DFT (r2SCAN) gives Rh2CrSn [I4/mmm] a log moment slope with log volume of 0.85 and a hydrostatic bulk modulus of 187 GPa.

DFT (r2SCAN) gives CdPtRh2O6 [Cmmm] a log moment slope with log volume of 1.72 and a hydrostatic bulk modulus of 208 GPa.